Computed values

Within rev-vdW-DF2, the reaction Cu(hfac)(cod)* → Cu(hfac)* + cod* on Al-terminated θ-CuAl2(001) precovered with 3.8 C2H5 per nm² (1.83 nm² cell, cod: 1,5-cyclooctadiene, hfac: hexafluoroacetylacetonate) (remark: this method missed its lab check on clean surfaces' barriers; the surface itself rearranges; the layer rearranges into a higher form than its reference, and a lower one may exist; it binds differently on the clean surface; further bonds break past the saddle) is found to have a coverage-induced shift of the transition-state energy from its clean-surface value, both relative to the gas phase of 0.54 eV.

Within RPBE//rev-vdW-DF2, the reaction SiH2I2* → SiH2I* + I* on Si-terminated IrSi(011) (axes b < a < c) precovered with 2.5 CH2CHCH2 per nm² (1.57 nm² cell) (remark: the saddle is mainly another motion than the bond's breaking; it binds differently on the clean surface; the clean surface's value is doubtful) is found to have a coverage-induced shift of the transition-state energy from its clean-surface value, both relative to the gas phase of 1.66 eV.

Within r²SCAN+rVV10//rev-vdW-DF2, the reaction SiH3N(CH3)2* → N(CH3)2* + SiH3* on Si-terminated TaSi2(10-12) precovered with 3.9 N(CH3)2 per nm² (1.53 nm² cell) (remark: the same calculation in rev-vdW-DF2 missed its lab check on clean surfaces' barriers; the barrier may be far too high, as the path may not begin at the reactant's lowest pose; the layer rearranges into a higher form than its reference, and a lower one may exist; a lower path, on which other bonds change too, may exist; it binds differently on the clean surface) is found to have a coverage-induced shift of the transition-state energy from its clean-surface value, both relative to the gas phase of 2.21 eV.

the elementary step SiCl₄* → SiCl₃* + Cl* on the Ni/Si-terminated NiSi(111) surface precovered by 1.3 iPr-amd nm⁻² (1.54 nm² cell, iPr-amd: N,N'-diisopropylacetamidinate) was studied in RPBE//rev-vdW-DF2 (remark: DFT didn't follow the whole path; the clean surface's cell may differ in width), where its coverage-induced shift of the transition-state energy from its clean-surface value, both relative to the gas phase equals 0.66 eV.